First-principles data

formula & symmetry & case & functional & result \\
\hline
Mg3SSeTe & Cm & - & PBEsol & lowest zone-centre optic mode frequency (negative when imaginary) 58.73 cm-1; ⟨ε$_{∞}$⟩ 4.967; directionally averaged long-wavelength refractive index 2.229 \\
Pd$_{9}$InSb$_{2}$ & No. 164 & +4.5% shear deformation between [0001] and [1$\bar{1}$00] & SevenNet-0 (machine-learned potential) & lowest zone-centre optic mode frequency (negative when imaginary) 24.43 cm-1 \\